DFT results

| compound | symmetry | functional | remark | net spin moment [Bohr magnetons per atom] |
|---|---|---|---|---|
| tetragonal K2SnTe5 | I4/mcm | r2SCAN+rVV10 | - | 0.0 |
| NiAs-type scandium monotelluride | - | r²SCAN | - | 0.0 |
| alpha-zirconium nitride chloride | Pmmn | r2SCAN+D4 | - | 0.0 |
| monoclinic NiP4 | P21 | r²SCAN | - | 0.0 |
| tetragonal NbMo2Be | P42/mmc | r2SCAN+rVV10 | - | 0.0 |
| La4CTe4 | P-43m | r2SCAN+rVV10 | - | 0.0 |
| tetragonal calcium chloride | I-42d | HSE06 | - | 0.0 |
| orthorhombic HfAuAl | Pnma | r²SCAN | the magnetic order is undecided | 0.0 |
| hexagonal lithium hydride | P-6m2 | r²SCAN | - | 0.0 |
| orthorhombic CaY2H4O2 | Imm2 | r²SCAN | - | 0.0 |
| MgPuO4 | Cmmm | r²SCAN | - | 0.0 |
| tetragonal thorium nitride chloride | P4/nmm | r2SCAN+rVV10 | - | 0.0 |
| cubic lanthanum monohydride | Fm-3m | r2SCAN+rVV10 | - | 0.0 |
| monoclinic Rb2(NO2)Br | Cm | r2SCAN+rVV10 | - | 0.0 |
| Li3Sb | Fm-3m | HSE06 | - | 0.0 |
| In4TeSe3 | P3m1 | r2SCAN+rVV10 | - | 0.0 |
| hexagonal Hf2Tc3Ir | P63/mmc | r²SCAN | - | 0.0 |
| Hf4Zr4N | P-3m1 | r²SCAN | - | 0.0 |
| orthorhombic ZnAu(CN)3 | Aem2 | r²SCAN | - | 0.0 |
| MgAu2Al | Fm-3m | r²SCAN | - | 0.0 |
| rhombohedral Li2RhF | R-3m | PBEsol | - | 0.0 |
| cubic HgAl2O4 | Fd-3m | r2SCAN+rVV10 | - | 0.0 |
| sulvanite Cu3VS4 | P-43m | r2SCAN+rVV10 | - | 0.0 |
| trigonal Li2Pt3Al6 | P-3m1 | PBEsol | - | 0.0 |